First-principles data

formula & space group & case & method & tensile surface stress averaged over directions [N/m] \\
\hline
AuSeO$_{3}$ & P-1 & (001) facet, terminated by half a layer of Au over O & r²SCAN+rVV10 & 0.6 \\
Ti3P-type Nb3Si & P42/n & (100) surface, ending in Nb over Si & r2SCAN & 3.1 \\
IrSrO$_{4}$ & Pbcm & (001) facet, terminated by half a layer of IrO over O & r2SCAN & 0.4 \\
hexagonal close-packed Al & - & (10-11) facet, terminated by Al over Al & r2SCAN & 2.1 \\
Dy2Ni3B6 & Cmmm & (221) surface, ending in 2 B over B & r2SCAN & 2.0 \\
PrCuCd & P-62m & (10-10) surface, ending in Pr over Cu & r2SCAN & 0.9 \\
Al$_{2}$Rh$_{3}$Mg & P4/mmm & (100) facet, terminated by half a layer of MgAl$_{2}$ over 3 Rh & r2SCAN & 1.2 \\
CsCl-type CdSm & Pm-3m & (110) facet, terminated by CdSm over CdSm & r2SCAN & 1.0 \\